An O atom (bonded to C; one of 5 alike) of intact adsorbed Mo(CO)6 on amorphous HfO2 with 6.7 F atoms/nm² (adsorbed at an areal density of 0.84/nm²) was studied in r²SCAN ΔSCF on r²SCAN+rVV10 geometries (remark: its lab check passed, but had no case like this; one small patch, and a learned potential made the glass; the surface is metastable, as it has a lower form), where its core-level O 1s binding energy (from the vacuum level of the adsorbate-free surface, calibrated to one measured line) equals 539.81 eV, its core-level O 1s binding-energy shift (relative to the substrate's own line) equals 4.18 eV, its initial-state part of the O 1s shift (relative to the substrate's own line) equals 3.30 eV and its final-state (screening) part of the O 1s shift (relative to the substrate's own line) equals 0.88 eV.

Within HSE06 ΔSCF on r²SCAN+rVV10 geometries, a surface O atom (bonded to Ga, and to Ta of the adsorbate; accepting an H bond from O; 0.4 Å below the adsorbate-free surface's top heavy atom) beside the adsorbed product of the step O-H* + Ta(NMe2)5 → O-Ta(NMe2)4* + HNMe2 on hydroxylated β-Ga2O3(010), with 5.8 terminal OH and 5.8 bridging OH per nm² (coverage 0.73 per nm²) (remark: its lab check passed, but had no case like this; the product may have lower forms) is found to have a core-level O 1s binding energy (from the vacuum level of the adsorbate-free surface, calibrated to one measured line) of 534.71 eV and a core-level O 1s binding-energy shift (relative to the substrate's own line) of -1.04 eV.

Within HSE06 ΔSCF on r²SCAN+rVV10 geometries, an O atom (in H2O; bonded to 2 H, and to Ga of the surface; donating an H bond to O) of reacted H2O2 (split into H2O (on Ga) and O (on As and Ga)) on clean GaAs(110) (adsorbed at an areal density of 0.74/nm²) (remark: its lab check passed, but had no case like this; other products may be lower) is found to have a core-level O 1s binding energy (from the vacuum level of the adsorbate-free surface, calibrated to one measured line) of 538.47 eV.

A surface O atom (bonded to Si, and to Si of the adsorbate; 0.1 Å below the adsorbate-free surface's top heavy atom; one of 2 alike) beside the adsorbed product of the step O-H* + O-SiCl3* → (O)2SiCl2* + HCl (earlier: SiCl4 binds at O-H and loses Cl as HCl) on α-cristobalite SiO2(101) with 4.9 Q³ silanols/nm² (adsorbed at an areal density of 0.61/nm²) was studied in PBEsol ΔSCF on r²SCAN+rVV10 geometries (remark: its lab check passed, but had no case like this; the product may have lower forms), where its core-level O 1s binding energy (from the vacuum level of the adsorbate-free surface, calibrated to one measured line) equals 538.54 eV and its core-level O 1s binding-energy shift (relative to the substrate's own line) equals 0.60 eV.